Q: What does r2SCAN give for WMo7N8 [Cm] (at 6 GPa)?
A: The calculated E_gap is 0.00 eV.

Q: What does HSE06@PBE give for Mo1 O6 W1 [Pmn2_1] (under biaxial strain of +1% in the (010) plane)?
A: The calculated E_gap is 3.16 eV.

Task: estimate the HSE06 result for HgZnS2 [P63mc] (on the lattice of HgZnSe2).
Answer: calculated E_gap 0.84 eV

Q: What does HSE06@PBE give for an isolated sheet of Mg1 O2 Sn1 (fixed SnCdO2 cell)?
A: The calculated E_gap is 3.15 eV.

Task: estimate the optB88-vdW result for H4 O3 Sr1 [Pmc2_1] (under biaxial strain of -0.8% in the (100) plane).
Answer: calculated E_gap 4.41 eV

Task: estimate the PBE result for N2 Nb1 Zr1 [P3m1] (strained +0.75% in shear between [0001] and [1-100]).
Answer: calculated E_gap 0.00 eV

Q: What does HSE06 give for Hg1 Se2 Zn1 [P6_3mc]?
A: The calculated E_gap is 0.81 eV.

Q: What does PBE give for Al1 Ga2 N4 Sc1 [P-42m]?
A: The calculated E_gap is 2.37 eV.